Compound & Theory & Remark & Result \\
\hline
P$\bar{3}$m1 PtS$_2$(0001) grown on P$\bar{3}$m1 BaMg$_2$Sb$_2$(0001) & r2SCAN+rVV10 & - & separation work 0.523 J/m²; minimum atom–atom distance between film and substrate 2.61 angstrom; interface dipole Δ 0.937 eV \\
R$\bar{3}$m GeSb$_2$Te$_4$(0001) grown on Immm K$_2$PtS$_2$(013) & r2SCAN+rVV10 & - & separation work 0.485 J/m²; minimum atom–atom distance between film and substrate 3.14 angstrom; interface dipole Δ 0.965 eV \\
P$\bar{3}$1m Ta$_2$N(10$\bar{1}$0) grown on Pna2$_1$ ZnSiN$_2$(010) & r2SCAN+rVV10 & this method failed a lab check: work of separation & separation work 3.70 J/m² \\
Fm$\bar{3}$m BaO(100) grown on C2/c ZrMo$_2$O$_8$(001) & r2SCAN+rVV10 & - & separation work 0.952 J/m²; minimum atom–atom distance between film and substrate 1.79 angstrom; interface dipole Δ -2.00 eV \\